Computed values

* Ca2YAl9 in R-3m, no. 166: r²SCAN partial DOS of Ca 3d states at EF per eV and Ca atom 0.34, partial DOS of Y 4d states at EF per eV and Y atom 0.91, partial DOS of Al 3p states at EF per eV and Al atom 0.29
* TaVMn2Ir2Al2 in P-4m2, no. 115: r²SCAN occupation n_5d per Ta atom 3.9, normalized first moment of the occupied Ta 5d projected density of states about EF -3.66 eV, occupation n_3d per V atom 3.8, normalized first moment of the occupied V 3d projected density of states about EF -2.68 eV, occupation n_3d per Mn atom 6.1, normalized first moment of the occupied Mn 3d projected density of states about EF -1.38 eV
* Sr4IrGa in C2/c, no. 15: r²SCAN Fermi-level density of states 0.34 per eV per atom
* Rb3AgF8 in P63mc, no. 186: r²SCAN electron spin polarisation at εF -100 %
* Hf2TiPd9 in P4/mmm: r²SCAN resistivity × MFP, worst axis 136 ×10⁻¹⁶ Ω m², spin polarization P of the electric current 2 %
* BaMgZn2Al in I-4m2: r²SCAN shear modulus G 26.4 GPa, Young's modulus of elasticity 66.1 GPa, Poisson ratio 0.25, ρ_calc 4.45 g cm⁻³, bulk modulus (K) 44.0 GPa, universal anisotropy factor AU 0.61
* C4H10SeSn in P21/c, no. 14: r²SCAN+SOC r2SCAN Eg w/ SOC 3.34 eV
* La2Mn2Ge2C in C2/m: r²SCAN shear modulus G 55.5 GPa, Young's modulus of elasticity 136 GPa, Poisson ratio 0.22, ρ_calc 6.58 g cm⁻³, bulk modulus (K) 80.3 GPa, universal anisotropy factor AU 0.70
* Y2IrSe in R-3m: r²SCAN partial DOS of Y 4d states at EF per eV and Y atom 0.74, partial DOS of Ir 5d states at EF per eV and Ir atom 0.19, partial DOS of Se 4p states at EF per eV and Se atom 0.14
* BaPdBi2 in Cmcm, no. 63: r²SCAN+rVV10 absorptive part of the interband relative permittivity at 3 eV 9.6, absorptive part of the interband relative permittivity at 5 eV 7.3
* BaPtGe2 in Cmcm: r²SCAN nearest-neighbour Pt–Ge distance 2.52 angstrom, nearest-neighbour Ba–Ge distance 3.37 angstrom
* Ti3Al5 in Cmmm, no. 65: r²SCAN CIE L* 77, CIELAB red-green coordinate a* 2, CIE b* 2, CIELAB chroma 2
* La2Mg4FeRh in Amm2: r²SCAN Drude plasma frequency 2.07 eV, rms Fermi velocity ⟨v_F²⟩^(1/2) 2.59 ×10⁵ m/s, λ × ρ0 32.4 ×10⁻¹⁶ Ω m², ωp,min 1.26 eV, plasma frequency along the direction where it is highest 2.90 eV, ρλ product along the best axis 17.2 ×10⁻¹⁶ Ω m²
* LiMn3(HSeO3)6(SeO3)2 in R-3, no. 148: r²SCAN+U bulk elastic modulus 37 GPa
* Sr2V2O7 in Cmc21, no. 36: r²SCAN formation energy per atom -2.9 eV per atom
* Mn2O3 in R-3, no. 148: r²SCAN+U average volume of manganese atoms by Bader partitioning 8.2 Å^3, average volume of oxygen atoms by Bader partitioning 11.2 Å^3